First-principles data

MACE-MPA-0 (machine-learned potential) gives La3Rh3Sn2Sb (space group Amm2) a transverse speed of sound in a polycrystal of 2.040 km/s and an elastic Debye temperature of 238.4 K. PBEsol gives Si5C3Ge2 (space group C2) a transverse speed of sound in a polycrystal of 5.260 km/s and an elastic Debye temperature of 719.4 K. PET-OMat-S (machine-learned potential) predicts that Sc4Au4SnGe3 (space group P-43m) has a transverse speed of sound in a polycrystal of 2.057 km/s and an elastic Debye temperature of 247.6 K. PBE gives VWN2 (space group Imm2) a transverse speed of sound in a polycrystal of 4.493 km/s and an elastic Debye temperature of 699.0 K. SevenNet-0+D3(BJ) (machine-learned potential) predicts that ScInGeSiO7 (space group P1) has a transverse speed of sound in a polycrystal of 3.385 km/s and an elastic Debye temperature of 488.1 K. MACE-MPA-0 (machine-learned potential) gives Sc2TaNbO8 (space group P2) a transverse speed of sound in a polycrystal of 3.399 km/s and an elastic Debye temperature of 494.9 K. SevenNet-0 (machine-learned potential) gives CaMg7O2F12 (space group Pm) a transverse speed of sound in a polycrystal of 3.685 km/s and an elastic Debye temperature of 542.8 K. PBE gives Li4ZnCd3As4 (space group P-43m) a transverse speed of sound in a polycrystal of 2.442 km/s and an elastic Debye temperature of 295.7 K. MACE-MPA-0+D3(BJ) (machine-learned potential) gives Hf3Zr3N6S2O (space group Cm) a transverse speed of sound in a polycrystal of 2.878 km/s and an elastic Debye temperature of 405.3 K. PET-OMat-S (machine-learned potential) predicts that CsRbBrI (space group I4/mmm) has a transverse speed of sound in a polycrystal of 1.030 km/s and an elastic Debye temperature of 97.40 K. MACE-MPA-0 (machine-learned potential) gives YTaMo2W2 (space group Imm2) a transverse speed of sound in a polycrystal of 2.212 km/s and an elastic Debye temperature of 280.4 K. PBEsol gives ordered KI0.75Cl0.25 (space group Pm-3m) a transverse speed of sound in a polycrystal of 1.508 km/s and an elastic Debye temperature of 145.6 K. PBEsol predicts that CeZr3O8 (space group Pm-3m) has a transverse speed of sound in a polycrystal of 3.897 km/s and an elastic Debye temperature of 577.3 K. PET-OMAD-S (machine-learned potential) gives In2Al2AsSb3 (space group Pm) a transverse speed of sound in a polycrystal of 2.100 km/s and an elastic Debye temperature of 224.9 K. MACE-MPA-0 (machine-learned potential) gives Ni12Al2BiSb (space group Fmm2) a transverse speed of sound in a polycrystal of 2.476 km/s and an elastic Debye temperature of 358.4 K. SevenNet-l3i5 (machine-learned potential) gives TiGeSi2N4O2 (space group P1) a transverse speed of sound in a polycrystal of 4.165 km/s and an elastic Debye temperature of 574.8 K. PET-MAD-S 1.6 (machine-learned potential) gives ScAl2Ru3 (space group P-3m1) a transverse speed of sound in a polycrystal of 3.269 km/s and an elastic Debye temperature of 447.5 K. PET-MAD-S 1.6 (machine-learned potential) predicts that AlGaB2As4 (space group P-42m) has a transverse speed of sound in a polycrystal of 3.719 km/s and an elastic Debye temperature of 466.3 K. MACE-MPA-0 (machine-learned potential) predicts that SiGe3C2O2S2 (space group P1) has a transverse speed of sound in a polycrystal of 2.982 km/s and an elastic Debye temperature of 379.3 K. MACE-MPA-0 (machine-learned potential) predicts that BaCaTa2O6 (space group Fm-3m) has a transverse speed of sound in a polycrystal of 2.951 km/s and an elastic Debye temperature of 413.3 K. SevenNet-l3i5 (machine-learned potential) predicts that FeCo7 (space group P-6m2) has a transverse speed of sound in a polycrystal of 2.832 km/s and an elastic Debye temperature of 422.5 K. PET-OMAD-S (machine-learned potential) predicts that Pb6TeS2Se3 (space group Cm) has a transverse speed of sound in a polycrystal of 1.571 km/s and an elastic Debye temperature of 170.1 K. PBEsol gives AlInP2 (space group P-4m2) a transverse speed of sound in a polycrystal of 3.204 km/s and an elastic Debye temperature of 375.4 K. PBEsol predicts that SnGe2O6 (space group C2) has a transverse speed of sound in a polycrystal of 1.734 km/s and an elastic Debye temperature of 235.2 K. SevenNet-0 (machine-learned potential) predicts that Nb8CN7 (space group P-3m1) has a transverse speed of sound in a polycrystal of 3.480 km/s and an elastic Debye temperature of 524.1 K. LDA predicts that MgZnIn4O8 (space group F-43m) has a transverse speed of sound in a polycrystal of 3.114 km/s and an elastic Debye temperature of 449.5 K. MACE-MPA-0 (machine-learned potential) predicts that Y2ScAlO6 (space group R3) has a transverse speed of sound in a polycrystal of 3.954 km/s and an elastic Debye temperature of 568.4 K. PET-MAD-S 1.6 (machine-learned potential) predicts that Th3Rh3Al2Ga (space group Amm2) has a transverse speed of sound in a polycrystal of 1.967 km/s and an elastic Debye temperature of 240.2 K. PBE predicts that CdMgHg2STe3 (space group Pm) has a transverse speed of sound in a polycrystal of 1.486 km/s and an elastic Debye temperature of 154.4 K. SevenNet-l3i5 (machine-learned potential) gives Ba3PbS2O10 (space group Cm) a transverse speed of sound in a polycrystal of 1.325 km/s and an elastic Debye temperature of 169.4 K. rigid-ion Morse (force field) predicts that Ba2SiGeO6 (space group P21) has a transverse speed of sound in a polycrystal of 2.024 km/s and an elastic Debye temperature of 260.8 K. PET-OMat-S (machine-learned potential) predicts that Ba4AlFeNb2O12 (space group Amm2) (remark: doubtful) has a transverse speed of sound in a polycrystal of 3.761 km/s and an elastic Debye temperature of 519.1 K.